According to DFT (r2SCAN), Sc2Sn (P6_3/mmc) has a K_0 of 75 GPa.

At the hybrid DFT (HSE06) level, CuZnGaSe2S (C222) shows a calculated band gap of 1.65 eV.

According to r2SCAN+rVV10, LaScC2 (P-1) has an enthalpy of formation of -0.20 eV/atom.

According to DFT (r2SCAN), LiCo2Rh (P-3m1) has a crystal density of 7.58 g cm⁻³, a decomposition energy (negative if stable) of 119 meV/atom, a cohesive energy of the solid of 4.09 eV/atom and a DOS at the Fermi level of 0.69 per eV per atom.

At the DFT (r2SCAN) level, FeCoAs2 (Cm) shows a calculated band gap of 0.00 eV.

According to r2SCAN+U, LiCuMgCrO4 (P2/m) has a calculated band gap of 1.31 eV.

At the r2SCAN+rVV10 level, LaBiO2 (P-1) shows a crystal density of 7.89 g cm⁻³, a decomposition energy (negative if stable) of 49 meV/atom, a cohesive energy of the solid of 5.70 eV/atom and a DOS at the Fermi level of 0.14 per eV per atom.

According to r2SCAN+rVV10, NiAs-type chromium(II) selenide(11-20) has an E_vac − E_F of 4.42 eV.

At the DFT (r2SCAN) level, HfV2Co (Cm) shows a crystal density of 9.71 g cm⁻³, a decomposition energy (negative if stable) of 137 meV/atom, a cohesive energy of the solid of 5.18 eV/atom and a DOS at the Fermi level of 0.94 per eV per atom.

According to r2SCAN+rVV10, MgSn2As2 (C2) (no spin) has a crystal density of 4.75 g cm⁻³ and a cohesive energy of the solid of 3.28 eV/atom.

According to r2SCAN+U, NiScRhO5 (Cc) has an average volume per atom of 11.0 A^3/atom.

At the HSE06, with r2SCAN's spin-orbit correction level, LiAgAl2Te4 (I-4) (light: 450, lifetime: 1, gap: HSE06, bands: semilocal) shows a calculated energy gap of the cell's light-absorbing material of 2.59 eV.

According to r2SCAN+rVV10, AlSn2Bi (R3m) has a net magnetic moment μ of 0.00 μB/atom.

At the r2SCAN+rVV10 level, orthorhombic Y2TiO5 (Pnma) shows an enthalpy of formation of -3.77 eV/atom.

At the DFT (r2SCAN) level, Li2FeCuAs2 (R3m) shows a net magnetic moment μ of 0.00 μB/atom.

According to DFT (r2SCAN), CuP3Se2S6 (P21212) has a K_0 of 21 GPa.

At the DFT (r2SCAN) level, BaTi3Ga5 (Pmma) shows a crystal density of 5.84 g cm⁻³, a decomposition energy (negative if stable) of 61 meV/atom, a cohesive energy of the solid of 3.85 eV/atom and a DOS at the Fermi level of 0.60 per eV per atom.

According to r2SCAN+rVV10, Ti3AuSb5 (P4/mbm) (remark: the magnetic order is undecided) has a maximum on-site magnetic moment of 0.33 μ_B, a magnetisation μ_0M of 0.00 T, an absolute value of the spin polarization at E_F of 0.00 % and a min(E_non-FM) − E_FM of -1 meV per magnetic atom.

According to DFT (r2SCAN), V12Al3C8 (P6_3/mcm) has a K_0 of 212 GPa.

According to DFT (r2SCAN), Ba3HfO5 (P21/m) has an average volume per atom of 18.1 A^3/atom.

At the DFT (r2SCAN) level, the (10-10) surface of Nb13B2N5 (P3) shows a surface energy γ of 2.82 J m⁻².

At the PBEsol+U+V (U and V by linear response) level, Cu5FeIn6O13 (P-6m2) (element: Fe) shows a largest magnetic moment on any atom calculated with PBEsol+U+V of 3.75 μ_B.

According to DFT (r2SCAN), FeCuC (P3m1) (remark: the magnetic order is undecided) has a net magnetic moment μ of 0.90 μB/atom.

At the DFT (r2SCAN) level, Li2Nb3O3 (Amm2) shows an enthalpy of formation of -1.92 eV/atom.

At the DFT (r2SCAN) level, DyMn8Si (Cmcm) shows a crystal density of 6.47 g cm⁻³, a decomposition energy (negative if stable) of 32 meV/atom and a DOS at the Fermi level of 0.65 per eV per atom.

At the r2SCAN+rVV10 level, Zn2SnAs2Te (P3m1) shows a net magnetic moment μ of 0.00 μB/atom.

At the diffusion Monte Carlo on cohesion (with LDA's fixed nodes) level, SrPb(SeO4)2 (I-4) shows a diffusion Monte Carlo cohesive energy of 4.12 eV/atom.

At the DFT (r2SCAN) level, Sr5Ni2Pd11 (R-3m) (remark: the magnetic order is undecided) shows a maximum on-site magnetic moment of 0.80 μ_B, a magnetisation μ_0M of 0.07 T, an absolute value of the spin polarization at E_F of 41 % and a min(E_non-FM) − E_FM of 0.0 meV per magnetic atom.

At the r2SCAN+rVV10 level, rock-salt scandium arsenide (Fm-3m) shows a K_0 of 94 GPa.

According to DFT (r2SCAN), HfNi2N (I4/mmm) has a crystal density of 10.86 g cm⁻³, a decomposition energy (negative if stable) of 253 meV/atom, a cohesive energy of the solid of 5.84 eV/atom and a DOS at the Fermi level of 0.75 per eV per atom.

According to r2SCAN+U, Mo2Si2O7 (P2_1/c) has a K_0 of 165 GPa.

According to DFT (r2SCAN), Cd8O7Te (Fm-3m) has a crystal density of 7.96 g cm⁻³, a decomposition energy (negative if stable) of 244 meV/atom, a cohesive energy of the solid of 2.85 eV/atom and a DOS at the Fermi level of 0.05 per eV per atom.